Computed values

KSn2P2 [R-3m] by r2SCAN+rVV10 → EFG V<sub>zz</sub> (P) -3.11 ×10²¹ V/m², EFG asymmetry parameter η at the P site 0.00
trigonal RuTlLiBr<sub>6</sub> [P312] by r2SCAN+rVV10 → average Bader volume per Li atom 3.6 Å3, average Bader volume per Tl atom 30.5 Å3, average Bader volume per Ru atom 14.2 Å3, average Bader volume per Br atom 35.6 Å3